r²SCAN run on NiSc2Mg (space group P4/mmm), Mg-site Pb, on 1 of 8 sublattice sites finished: density of states within about 0.4 eV of the Fermi level = 0.684 states/eV per atom